{"formula": "Pt6Ca2Ge", "sg": "C2/m", "case": "C interstitial", "xc": "DFT (r2SCAN)", "interstitial carbon binding energy [eV]": -1.73, "volume change on inserting one C atom [Å^3]": 12.3, "net cell magnetic moment change ΔM for one added C atom [Bohr magnetons]": 0.00}
{"formula": "ZrHf2N2", "sg": "R-3m", "case": "C interstitial", "xc": "DFT (r2SCAN)", "remark": "with one N atom pushed out of its site, with the framework broken", "interstitial carbon binding energy [eV]": 1.51}
{"formula": "Hf5O2N5", "sg": "C2/m", "case": "interstitial C", "xc": "DFT (r2SCAN)", "interstitial carbon binding energy [eV]": -2.86, "volume change on inserting one C atom [Å^3]": 4.9, "net cell magnetic moment change ΔM for one added C atom [Bohr magnetons]": 0.00}
{"formula": "HfNb3C4", "sg": "Pm-3m", "case": "interstitial C", "xc": "DFT (r2SCAN)", "interstitial carbon binding energy [eV]": -4.14, "volume change on inserting one C atom [Å^3]": 9.5, "net cell magnetic moment change ΔM for one added C atom [Bohr magnetons]": 0.00}
{"formula": "GaHf4C2", "sg": "Cmcm", "case": "C interstitial", "xc": "DFT (r2SCAN)", "interstitial carbon binding energy [eV]": -0.57, "volume change on inserting one C atom [Å^3]": 5.1, "net cell magnetic moment change ΔM for one added C atom [Bohr magnetons]": 0.00}
{"formula": "kotulskite (PdTe)", "sg": "P63/mmc", "case": "interstitial C", "xc": "DFT (r2SCAN)", "interstitial carbon binding energy [eV]": -4.11, "volume change on inserting one C atom [Å^3]": 18.4, "net cell magnetic moment change ΔM for one added C atom [Bohr magnetons]": 0.19}
{"formula": "Mg3Si2", "sg": "P4/mbm", "case": "C interstitial", "xc": "DFT (r2SCAN)", "remark": "sensitive to the k-mesh", "interstitial carbon binding energy [eV]": -1.25}
{"formula": "PtB", "sg": "R-3m", "case": "C interstitial", "xc": "DFT (r2SCAN)", "interstitial carbon binding energy [eV]": -2.96, "volume change on inserting one C atom [Å^3]": 13.3, "net cell magnetic moment change ΔM for one added C atom [Bohr magnetons]": 0.00}